Calculated properties

compound & system & functional & remark & In 3d5/2 BE shift from the substrate signal [eV] \\
\hline
a-InGaZnO$_{4}$ (6.9 OH/nm²) & surface In atom (bonded to 4 O, and to Cl of the adsorbate; 1.4 Å below the adsorbate-free surface's top heavy atom) beside intact adsorbed Si2Cl6, coverage 0.86 per nm² & PBEsol ΔSCF on r2SCAN+rVV10 geometries & its lab check passed, but had no case like this; one small patch, and a learned potential made the glass; the surface is metastable, as it has a lower form; at best metastable, as a reacted form is lower; a bond of the surface opens & 1.04 \\